Relaxed structures from a DFT study of interstitial Zn at the Al core of the 30° Shockley partial in AlAs (F-43m)

They can include metastable forms and reference structures, such as a clean host or a free molecule. Learned potentials proposed many of the starting structures, and made any amorphous part.

The defect in the dipole's cell (Al288As288Zn), relaxed in r2SCAN:
577
Lattice="21.4726 -19.6914 0.9582 20.3661 19.6914 -0.876 0 0 16.0645" pbc="T T T"
As 12.511 9.409 -0.369
Al 28.765 10.24 -0.317
As 17.216 6.144 -0.204
As 24.185 6.134 -0.18
Al 26.496 6.949 -0.237
Al 19.54 6.955 -0.175
As 19.51 9.412 -0.187
As 26.462 9.406 -0.239
Al 14.846 10.23 -0.249
Al 21.831 10.226 -0.185
As 14.871 12.693 -0.223
Al 17.202 13.513 -0.153
Al 24.144 13.501 -0.179
Al 17.286 3.69 -0.139
Al 24.257 3.677 -0.124
As 21.83 12.685 -0.148
As 17.27 15.973 -0.06
As 24.167 15.96 -0.102
Al 15.238 0.418 0.038
Al 22.069 0.402 0.025
Al 19.601 16.808 -0.041
As 12.992 -0.458 0.126
Al 26.91 -2.868 0.222
Al 13.013 -2.921 0.28
As 29.299 -7.004 0.389
Al 10.741 -6.305 0.464
Al 31.635 -6.211 0.542
As 10.776 -3.893 0.47
As 31.63 -3.768 0.456
As 8.398 -7.01 0.591
Al 6.098 -2.898 0.71
Al 33.946 -2.811 0.744
As 6.148 -0.426 0.85
Al 3.908 0.445 0.956
As 41.277 -0.42 1.064
Al 38.978 0.416 1.131
As 4.234 2.887 1.206
As 34.246 -0.361 1.258
Al 6.594 3.685 1.274
As 6.65 6.144 1.376
Al 34.546 3.758 1.478
As 34.584 6.207 1.509
As 32.24 3.018 1.626
Al 8.997 6.929 1.559
Al 11.354 10.232 1.632
As 11.44 2.82 1.666
As 13.706 6.136 1.713
Al 29.953 7.012 1.651
As 29.936 9.458 1.672
As 9.595 -0.612 1.756
Al 13.764 3.679 1.786
Al 27.725 3.682 1.818
As 20.705 6.136 1.84
As 27.662 6.144 1.762
Al 23.023 6.95 1.828
Al 16.037 6.956 1.792
As 16.02 9.415 1.769
As 22.99 9.407 1.819
Al 18.347 10.232 1.82
Al 25.304 10.221 1.778
As 25.295 12.677 1.812
As 30.111 -0.463 1.889
As 18.457 2.864 1.891
As 25.421 2.859 1.887
Al 20.776 3.679 1.9
As 18.36 12.692 1.856
Al 20.683 13.511 1.871
Al 23.055 16.806 1.934
As 23.256 -0.42 2.035
Al 25.564 0.401 1.998
As 20.737 15.972 1.957
As 16.305 -0.413 2.101
Al 11.785 0.406 2.054
Al 18.608 0.411 2.053
As 18.758 -16.811 2.207
Al 21.073 -15.983 2.168
As 21.14 -13.523 2.247
As 21.079 -3.689 2.181
Al 16.437 -2.869 2.21
Al 23.397 -2.874 2.184
Al 16.526 -12.682 2.306
Al 23.463 -12.707 2.256
As 16.529 -10.228 2.331
As 23.485 -10.246 2.285
Al 18.843 -9.416 2.286
Al 25.812 -9.435 2.329
As 18.821 -6.959 2.268
As 25.802 -6.975 2.302
Al 14.178 -6.162 2.35
Al 21.138 -6.145 2.252
As 14.138 -3.703 2.308
As 28.076 -3.699 2.282
Al 30.406 -2.878 2.345
Al 32.225 0.67 2.317
Al 28.132 -6.159 2.374
Al 9.561 -3.012 2.396
As 30.493 -10.289 2.475
Al 11.891 -9.446 2.462
As 11.877 -6.998 2.495
As 32.855 -6.996 2.558
Al 7.236 -6.203 2.61
Al 35.181 -6.143 2.729
As 7.251 -3.752 2.667
Al 7.499 0.417 2.737
As 35.207 -3.677 2.766
Al 37.564 -2.886 2.905
As 2.841 -0.421 2.974
Al 0.55 0.422 3.031
As 37.823 -0.429 3.117
Al 35.545 0.432 3.259
As 7.818 2.825 3.267
As 35.677 2.902 3.457
Al 33.429 7.004 3.537
Al 10.188 3.591 3.608
As 10.181 6.072 3.596
Al 31.144 3.826 3.665
As 31.101 6.26 3.655
Al 12.514 6.929 3.705
As 12.518 9.398 3.661
Al 28.775 10.25 3.694
As 28.893 2.849 3.809
As 14.943 2.857 3.833
As 17.21 6.135 3.813
As 24.19 6.137 3.832
Al 19.536 6.952 3.843
Al 26.501 6.96 3.774
As 19.512 9.411 3.829
As 26.468 9.417 3.775
Al 14.846 10.238 3.766
Al 21.834 10.229 3.832
As 14.865 12.705 3.79
Al 24.159 13.512 3.836
Al 29.008 0.367 3.934
As 21.947 2.86 3.916
Al 17.276 3.678 3.882
Al 24.256 3.679 3.887
As 21.843 12.691 3.867
Al 17.197 13.516 3.867
As 24.215 15.977 3.912
As 26.697 -0.423 4.036
Al 22.095 0.405 4.031
As 17.249 15.977 3.953
Al 19.582 16.806 3.975
As 19.795 -0.417 4.053
Al 15.083 0.41 4.077
As 22.222 -16.808 4.17
Al 17.614 -15.973 4.234
Al 24.551 -15.98 4.18
As 17.606 -3.693 4.214
As 24.567 -3.696 4.219
Al 19.913 -2.871 4.181
As 12.746 -0.426 4.19
As 17.672 -13.512 4.3
As 24.625 -13.521 4.267
Al 19.986 -12.696 4.263
Al 26.958 -12.707 4.332
As 20 -10.236 4.292
As 26.993 -10.243 4.35
Al 22.32 -9.422 4.289
As 15.352 -6.969 4.342
As 22.302 -6.964 4.27
Al 24.627 -6.154 4.296
Al 17.661 -6.148 4.279
Al 12.955 -2.88 4.301
Al 26.888 -2.872 4.254
As 13.067 -10.246 4.439
Al 15.373 -9.423 4.351
As 29.343 -6.952 4.405
As 31.71 -3.602 4.407
Al 29.33 -9.428 4.456
Al 10.685 -6.144 4.487
Al 31.676 -6.092 4.504
As 10.642 -3.653 4.5
As 8.391 -6.988 4.605
Al 6.171 -2.896 4.721
Al 34.094 -2.855 4.809
As 6.436 -0.43 4.816
Al 4.094 0.416 4.942
Al 32.286 0.672 4.902
As 41.219 -0.422 5.095
Al 38.925 0.416 5.164
As 4.266 2.873 5.213
As 34.422 -0.442 5.261
Al 6.613 3.679 5.272
As 6.663 6.143 5.379
Al 34.568 3.778 5.484
As 34.59 6.223 5.531
As 32.282 3.009 5.646
Al 9.004 6.937 5.567
Al 11.347 10.265 5.635
As 11.396 2.79 5.708
As 13.697 6.115 5.738
Al 29.945 7.023 5.677
As 29.932 9.467 5.69
Al 13.742 3.652 5.814
Al 27.716 3.683 5.8
As 27.657 6.146 5.772
Al 16.03 6.948 5.807
Al 23.024 6.948 5.841
As 16.017 9.411 5.782
As 22.989 9.405 5.835
Al 18.346 10.228 5.834
Al 25.303 10.218 5.793
As 25.29 12.673 5.832
As 30.276 -0.369 5.947
As 18.463 2.863 5.904
As 25.412 2.86 5.898
Al 20.78 3.679 5.914
As 20.707 6.135 5.855
As 18.363 12.689 5.868
Al 20.686 13.511 5.883
Al 23.06 16.811 5.934
Al 18.622 0.41 6.035
Al 25.533 0.403 6.024
As 20.741 15.972 5.961
As 16.325 -0.419 6.053
As 23.234 -0.422 6.062
As 18.75 -16.811 6.225
Al 21.067 -15.98 6.187
As 21.073 -3.689 6.206
Al 16.438 -2.874 6.209
Al 23.389 -2.875 6.207
As 21.139 -13.519 6.263
Al 16.533 -12.676 6.324
Al 23.462 -12.695 6.273
As 23.491 -10.235 6.3
Al 18.845 -9.414 6.306
Al 25.821 -9.421 6.347
As 18.819 -6.957 6.292
As 25.819 -6.958 6.317
Al 14.183 -6.166 6.349
Al 21.136 -6.146 6.273
As 14.139 -3.71 6.285
As 28.123 -3.667 6.29
Al 30.455 -2.799 6.335
Al 11.656 0.392 6.273
As 16.531 -10.222 6.354
Al 11.89 -9.448 6.444
As 11.879 -7.002 6.441
Al 28.151 -6.132 6.388
As 30.497 -10.278 6.488
As 32.838 -6.948 6.549
Al 7.231 -6.214 6.638
Al 9.534 -3.008 6.633
As 7.228 -3.768 6.721
Al 35.18 -6.154 6.756
As 35.226 -3.692 6.849
Al 37.577 -2.876 6.934
As 2.874 -0.413 6.918
Al 0.576 0.423 7
Al 7.367 0.444 6.959
As 37.771 -0.415 7.171
As 9.539 -0.603 7.256
Al 35.471 0.442 7.292
As 7.78 2.863 7.304
As 35.668 2.901 7.469
Al 10.165 3.612 7.638
Al 31.116 3.776 7.65
As 10.173 6.09 7.613
Al 33.421 7.022 7.551
As 31.107 6.226 7.659
Al 12.508 6.944 7.716
As 12.513 9.419 7.666
Al 28.765 10.242 7.713
As 14.968 2.858 7.847
As 28.853 2.889 7.817
As 17.217 6.143 7.828
As 24.184 6.134 7.85
Al 26.494 6.952 7.787
As 19.512 9.412 7.845
As 26.462 9.408 7.79
Al 14.849 10.234 7.782
Al 21.832 10.226 7.848
As 14.874 12.698 7.808
Al 29.024 0.437 7.894
As 21.944 2.858 7.935
Al 17.287 3.689 7.893
Al 24.255 3.677 7.904
Al 19.542 6.955 7.858
As 21.831 12.685 7.885
Al 17.207 13.514 7.879
Al 24.145 13.501 7.853
As 24.167 15.96 7.93
As 26.725 -0.41 8.025
As 17.273 15.974 7.967
Al 19.606 16.808 7.989
As 19.758 -0.413 8.077
Al 15.239 0.417 8.071
Al 22.067 0.403 8.055
As 22.232 -16.808 8.177
Al 24.562 -15.98 8.184
As 17.588 -3.685 8.233
As 24.584 -3.688 8.23
Al 19.9 -2.868 8.199
As 12.993 -0.458 8.158
Al 17.611 -15.98 8.251
As 17.672 -13.517 8.317
As 24.63 -13.521 8.274
Al 19.986 -12.698 8.28
Al 26.966 -12.714 8.341
As 20.005 -10.237 8.308
Al 22.325 -9.42 8.306
As 22.311 -6.961 8.285
Al 17.649 -6.143 8.297
Al 24.636 -6.147 8.31
Al 13.014 -2.921 8.312
Al 26.909 -2.86 8.26
As 26.996 -10.247 8.364
Al 15.362 -9.415 8.368
As 15.336 -6.959 8.361
As 29.342 -6.95 8.422
As 31.692 -3.596 8.422
As 13.045 -10.216 8.456
Al 29.331 -9.426 8.472
Al 10.741 -6.304 8.495
Al 31.672 -6.083 8.524
As 10.776 -3.893 8.502
As 8.398 -7.008 8.622
Al 6.099 -2.898 8.742
Al 34.051 -2.823 8.855
As 6.15 -0.425 8.882
Al 3.911 0.447 8.989
As 41.284 -0.42 9.094
As 34.213 -0.372 9.24
Al 38.985 0.415 9.156
As 4.236 2.89 9.239
Al 6.596 3.69 9.306
As 6.653 6.15 9.408
Al 34.547 3.771 9.495
As 34.584 6.217 9.537
As 32.238 3.045 9.649
Al 8.999 6.938 9.59
As 11.44 2.82 9.698
As 13.707 6.138 9.744
Al 29.95 7.02 9.68
As 29.935 9.464 9.704
Al 11.347 10.268 9.651
As 9.596 -0.612 9.789
Al 13.764 3.68 9.818
Al 27.715 3.701 9.837
As 27.657 6.158 9.789
Al 16.039 6.956 9.823
As 16.021 9.415 9.8
Al 25.305 10.22 9.809
As 25.296 12.677 9.844
As 30.08 -0.427 9.93
As 18.458 2.864 9.923
As 25.418 2.862 9.917
Al 20.777 3.679 9.932
As 20.706 6.136 9.873
Al 23.024 6.95 9.859
As 22.99 9.408 9.851
Al 18.348 10.232 9.852
As 18.36 12.692 9.89
Al 20.683 13.511 9.904
Al 25.555 0.404 10.025
As 20.737 15.972 9.99
Al 23.056 16.805 9.967
As 16.306 -0.413 10.134
As 23.25 -0.419 10.066
Al 11.786 0.406 10.086
Al 18.609 0.412 10.085
As 18.763 -16.812 10.236
Al 21.077 -15.981 10.2
As 21.081 -3.687 10.214
Al 16.437 -2.868 10.243
Al 23.4 -2.873 10.219
As 21.144 -13.521 10.278
Al 16.528 -12.679 10.336
Al 23.467 -12.703 10.288
As 23.491 -10.242 10.316
Al 18.845 -9.414 10.317
As 18.822 -6.958 10.301
As 25.813 -6.966 10.333
Al 21.139 -6.144 10.284
As 14.138 -3.702 10.34
As 28.099 -3.685 10.311
Al 32.211 0.685 10.269
As 16.53 -10.225 10.362
Al 25.819 -9.427 10.361
Al 14.179 -6.16 10.383
Al 28.143 -6.145 10.407
Al 9.562 -3.012 10.428
Al 30.421 -2.83 10.359
As 30.495 -10.275 10.507
Al 11.891 -9.442 10.496
As 11.877 -6.995 10.528
As 32.839 -6.944 10.565
Al 7.236 -6.203 10.643
As 7.251 -3.752 10.699
Al 35.182 -6.151 10.764
Al 7.5 0.417 10.769
As 35.233 -3.687 10.852
Al 37.586 -2.884 10.938
As 2.842 -0.421 11.005
As 37.823 -0.427 11.141
Al 0.551 0.423 11.063
Al 35.538 0.418 11.192
As 7.818 2.826 11.298
As 35.672 2.888 11.463
Al 10.187 3.592 11.639
As 10.181 6.073 11.625
Al 33.432 7.008 11.568
Al 31.142 3.845 11.69
As 31.1 6.275 11.685
Al 12.511 6.937 11.73
As 12.512 9.41 11.679
Al 28.776 10.251 11.728
As 28.88 2.895 11.834
As 17.211 6.135 11.845
Al 26.5 6.963 11.807
As 26.468 9.42 11.808
Al 14.845 10.233 11.796
As 14.861 12.696 11.824
Al 28.96 0.429 11.935
As 14.944 2.858 11.865
As 21.948 2.861 11.949
Al 17.276 3.678 11.914
Al 24.256 3.681 11.919
As 24.19 6.139 11.866
Al 19.537 6.952 11.875
As 19.513 9.411 11.861
Al 21.834 10.229 11.864
As 21.843 12.69 11.9
Al 17.194 13.513 11.9
Al 24.16 13.511 11.869
As 24.215 15.976 11.945
As 17.252 15.975 11.991
Al 19.583 16.805 12.009
As 19.795 -0.416 12.086
As 26.68 -0.422 12.066
Al 15.084 0.411 12.109
Al 22.094 0.406 12.065
As 22.222 -16.807 12.203
Al 24.552 -15.979 12.213
As 17.607 -3.692 12.246
As 24.581 -3.692 12.25
Al 19.914 -2.871 12.213
As 12.746 -0.425 12.223
Al 17.61 -15.978 12.256
As 17.671 -13.515 12.329
As 24.626 -13.52 12.299
Al 19.986 -12.697 12.293
As 20.001 -10.236 12.323
Al 22.322 -9.421 12.32
As 22.306 -6.962 12.3
Al 17.662 -6.148 12.311
Al 24.631 -6.15 12.327
Al 12.955 -2.879 12.333
Al 26.908 -2.87 12.293
Al 26.959 -12.705 12.365
As 26.995 -10.24 12.382
Al 15.374 -9.421 12.383
As 15.353 -6.968 12.374
As 29.345 -6.946 12.44
As 31.707 -3.588 12.435
As 13.068 -10.243 12.471
Al 29.33 -9.423 12.491
Al 10.685 -6.143 12.52
Al 31.677 -6.081 12.546
As 10.642 -3.652 12.533
As 8.391 -6.988 12.639
Al 6.17 -2.897 12.753
As 6.435 -0.431 12.848
Al 32.267 0.724 12.842
Al 34.074 -2.839 12.88
Al 4.093 0.414 12.975
As 41.212 -0.421 13.123
Al 38.919 0.42 13.193
As 4.264 2.87 13.246
As 34.433 -0.399 13.251
Al 6.612 3.676 13.304
As 6.66 6.138 13.411
Al 34.572 3.766 13.503
As 34.593 6.213 13.558
Al 9.002 6.93 13.598
As 11.395 2.79 13.739
As 32.278 3.022 13.674
Al 29.947 7.023 13.714
As 29.933 9.466 13.725
Al 11.345 10.257 13.663
Al 13.74 3.654 13.843
Al 27.711 3.693 13.841
As 13.695 6.118 13.764
As 27.656 6.153 13.809
Al 16.029 6.947 13.839
As 16.015 9.409 13.815
Al 25.303 10.217 13.828
As 30.241 -0.355 13.945
As 18.463 2.864 13.937
As 25.412 2.862 13.932
Al 20.78 3.679 13.948
As 20.708 6.135 13.888
Al 23.025 6.948 13.875
As 22.989 9.405 13.868
Al 18.344 10.228 13.866
As 18.361 12.689 13.901
As 25.29 12.672 13.866
Al 20.684 13.511 13.915
As 20.74 15.973 13.995
Al 23.059 16.81 13.967
As 16.325 -0.419 14.086
As 23.234 -0.422 14.096
Al 18.623 0.411 14.069
Al 25.531 0.405 14.061
Al 21.063 -15.981 14.218
As 21.076 -3.689 14.236
Al 16.438 -2.874 14.242
Al 23.394 -2.876 14.237
As 18.743 -16.809 14.254
As 21.137 -13.52 14.295
Al 23.459 -12.697 14.304
As 23.489 -10.236 14.331
Al 18.845 -9.415 14.337
As 18.82 -6.958 14.323
As 25.818 -6.959 14.348
Al 21.137 -6.146 14.303
As 14.139 -3.71 14.317
As 28.148 -3.659 14.326
Al 11.655 0.392 14.305
Al 16.534 -12.678 14.353
As 16.531 -10.224 14.385
Al 25.819 -9.423 14.379
Al 14.183 -6.167 14.382
Al 28.149 -6.129 14.421
Al 30.517 -2.82 14.425
As 30.494 -10.287 14.519
Al 11.891 -9.449 14.478
As 11.88 -7.003 14.474
As 32.827 -6.962 14.59
Al 7.231 -6.215 14.671
Al 9.533 -3.009 14.666
Al 35.172 -6.168 14.791
As 7.228 -3.768 14.754
As 35.226 -3.71 14.881
Al 37.572 -2.886 14.973
As 2.868 -0.414 14.95
Al 0.568 0.421 15.032
Al 7.365 0.442 14.991
Zn 32.6 -1.128 15.161
As 37.776 -0.423 15.201
As 9.538 -0.603 15.288
Al 35.491 0.451 15.337
As 7.779 2.86 15.336
As 35.666 2.907 15.504
As 10.172 6.085 15.645
Al 33.426 7.011 15.584
Al 10.164 3.609 15.67
Al 31.12 3.766 15.695
As 31.111 6.217 15.694
Al 12.507 6.938 15.746
Al 29.027 0.434 15.939
As 14.966 2.86 15.878
As 28.855 2.884 15.852
As 21.945 2.858 15.968
As 19.759 -0.413 16.11
As 26.729 -0.415 16.058
As 22.224 -16.811 16.209
Al 24.555 -15.988 16.216
Al 19.9 -2.869 16.23
Al 17.611 -15.977 16.285
As 17.67 -13.516 16.35
As 24.621 -13.531 16.306
Al 19.985 -12.698 16.313
As 20.003 -10.238 16.34
Al 22.323 -9.422 16.338
As 22.309 -6.963 16.317
Al 17.65 -6.144 16.328
Al 24.634 -6.149 16.341
As 17.589 -3.686 16.264
As 24.583 -3.69 16.261
Al 26.955 -12.732 16.374
As 26.977 -10.271 16.396
Al 15.362 -9.418 16.4
As 15.336 -6.961 16.393
As 13.047 -10.225 16.488
Al 29.308 -9.465 16.503
